Computed values

Ga2Cu3Y (Cmmm, #65), point defect V_Y^×, 36-atom cell, from the pure elements | DFT (PBEsol) | formation energy 3.9 eV
AlPd4Mg3 (I4/mmm, #139), point defect V_Mg^× (14-fold site), 32-atom cell, from the pure elements | DFT (r2SCAN) | formation energy 2.1 eV
WV3 (Fm-3m, #225), neutral vanadium-on-tungsten antisite, 32-atom cell, W-rich | BEEF-vdW (remark: doubtful: it includes the strain energy of another functional's geometry) | formation energy 0.1 eV
Sn4HfS3Se7 (P3m1, #156), point defect H_i^×, 45-atom cell, from the pure elements | r2SCAN+rVV10 | formation energy 0.9 eV